Crystal	Symmetry	Theory	Heat of formation [eV/atom]
ScTiW2C3	Cm	DFT-r2SCAN	-0.52
La3CoTe	P63/m	r²SCAN+rVV10	-0.72
Er4NiGa12	Im-3m	DFT-r2SCAN	-0.59
Pd3Bi	I4/mmm	DFT-r2SCAN	-0.23
Fr3(B12H12)Cl	R-3m	DFT-r2SCAN	-0.55
Rb2NiO2	I4/mmm	r²SCAN+U	-1.25
Y11Sn10	I4/mmm	DFT-r2SCAN	-0.86
CuPaBO5	C2/c	DFT-r2SCAN	-2.63
Ca2LaZn2Si2	R-3m	r²SCAN+rVV10	-0.54
Rb3AcU2Se6	C2/m	r²SCAN+rVV10	-1.77
FePt2Cu	P4/mmm	DFT-r2SCAN	-0.29
Fr2ThPo3	C2/m	r²SCAN+rVV10	-1.15